DFT results

| compound | case | method | remark | O contribution to the valence band maximum | Zn contribution to the valence band maximum | O contribution to the conduction band minimum | Zn contribution to the conduction band minimum | Mg contribution to the conduction band minimum |
|---|---|---|---|---|---|---|---|---|
| (110) MgO/ZnO superlattice in the rock-salt structure | 2 and 1 cation planes in turn, stress-free, space group Immm | r²SCAN+rVV10 | not checked against measurements | 0.70 | 0.29 | 0.44 | 0.39 | 0.17 |